{"formula": "NiAl (CsCl prototype), Σ5 (210)[001] symmetric tilt GB, S on Ni site", "case": "one solute per 0.73 nm² of boundary area", "xc": "PBEsol", "remark": "not checked against measurements", "segregation energy from a substitutional site in bulk NiAl (negative if bound) (most stable site) [eV]": -1.33}